DFT-LDA gives neutral silicon on the tin site in ordered Sn0.125Si0.875 in P-43m (32-atom supercell, Sn-rich conditions) (remark: doubtful: it includes the strain energy of another functional's geometry) a formation energy of -0.36 eV. r2SCAN meta-GGA predicts that a neutral missing rhenium atom (site 1 of 3) in Re7B3 (rhenium boride) in P6_3mc (40-atom supercell, Re-rich conditions) has a formation energy of 1.46 eV. r2SCAN meta-GGA gives a neutral tin self-interstitial in AuSn4 intermetallic in C2/c (30-atom supercell, Au-rich conditions) a formation energy of 1.72 eV. DFT-LDA predicts that a neutral missing silicon atom (site 7 of 7) in SnSi11 (tin silicide) in R3 (24-atom supercell, Si-rich conditions) has a formation energy of 3.61 eV. DFT (PBE) gives a neutral O vacancy (site 6 of 6) in TaNbO5 in P2/m (28-atom cell, from the pure elements) (remark: doubtful: it includes the strain energy of another functional's geometry) a formation energy of 5.47 eV. PW91 gives neutral gallium on the phosphorus site (site 4 of 4) in AlAs2Ga5P4 in P3m1 (relative to the pure elements, supercell of 36 atoms) (remark: doubtful: it includes the strain energy of another functional's geometry) a formation energy of 1.45 eV. DFT (PBEsol) predicts that a neutral missing rhenium atom in ZrReSi (zirconium rhenium silicide) in P31m (relative to the pure elements, supercell of 27 atoms) has a formation energy of 2.36 eV. DFT (PBE) gives a neutral missing sulfur atom (next to 4 Al) in AgAl5S8 (silver aluminum sulfide) in F-43m (relative to the pure elements, supercell of 28 atoms) a formation energy of 3.43 eV. PBE+D3(BJ) predicts that a neutral missing tungsten atom (site 2 of 4) in ordered WS0.75Se1.25 in P3m1 (relative to the pure elements, supercell of 36 atoms) has a formation energy of 5.32 eV. r2SCAN meta-GGA predicts that a neutral missing nitrogen atom (site 5 of 5) in Al6N5P in P3m1 (relative to the pure elements, supercell of 36 atoms) (remark: doubtful: it includes the strain energy of another functional's geometry) has a formation energy of 6.52 eV. WC gives a neutral missing phosphorus atom (site 2 of 2) in ordered Li4PBr0.5Cl0.5 in P2/m (relative to the pure elements, supercell of 24 atoms) (remark: doubtful: it includes the strain energy of another functional's geometry) a formation energy of 3.38 eV. DFT (PBE) predicts that a neutral missing zinc atom (next to 2 S and 2 Te) in Cd2SSeTeZn in Pmm2 (relative to the pure elements, supercell of 24 atoms) has a formation energy of 2.69 eV. DFT (PBEsol) gives a neutral Ti interstitial in tetragonal PbTiO3 in P4mm (30-atom cell, from the pure elements) a formation energy of 1.38 eV. r2SCAN meta-GGA predicts that a neutral sulfur self-interstitial in Hf9W4S (hafnium tungsten sulfide) in P6_3/mmc (relative to the pure elements, supercell of 28 atoms) (remark: doubtful: it includes the strain energy of another functional's geometry) has a formation energy of -2.55 eV. SevenNet-0 (machine-learned potential) predicts that a neutral O vacancy (next to 3 La and 1 Y) in LaYO3 in P21/m (30-atom cell, from the pure elements) has a formation energy of 6.66 eV. DFT-LDA predicts that a neutral titanium self-interstitial in ordered Hf0.5Zr0.25Ti0.25O2 in I-4 (relative to the pure elements, supercell of 24 atoms) (remark: doubtful: it includes the strain energy of another functional's geometry) has a formation energy of 0.73 eV. DFT (PBE) gives a neutral W interstitial in WSiC2 in P63mc (32-atom cell, from the pure elements) a formation energy of 4.75 eV. DFT (PBEsol) predicts that a neutral La vacancy (site 2 of 2) in cubic La2O3 in Ia-3 (40-atom cell, La-rich) has a formation energy of 12.92 eV. SevenNet-l3i5 (machine-learned potential) predicts that neutral calcium on the aluminum site in C15 Al2Ca (24-atom supercell, Al-rich conditions) has a formation energy of 2.19 eV. DFT (PBEsol) gives a neutral missing niobium atom in anti-NiAs-type NNb (36-atom supercell, N-rich conditions) a formation energy of -0.39 eV. MACE-MPA-0 (machine-learned potential) gives a neutral Hf vacancy in Hf6ZrInN8 in I4/mmm (32-atom cell, from the pure elements) a formation energy of 2.22 eV. AM05 gives a neutral nitrogen self-interstitial in rocksalt NZr in Fm-3m (32-atom supercell, Zr-rich conditions) (remark: doubtful: it includes the strain energy of another functional's geometry) a formation energy of 6.64 eV. PET-MAD-S 1.6 (machine-learned potential) predicts that a neutral missing silicon atom (site 4 of 4) in IrPt3Si4 (iridium platinum silicide) in Pm (relative to the pure elements, supercell of 32 atoms) has a formation energy of 1.62 eV. r2SCAN meta-GGA predicts that a neutral missing iron atom in spinel Cr2FeS4 in Fd-3m (relative to the pure elements, supercell of 28 atoms) has a formation energy of 0.97 eV.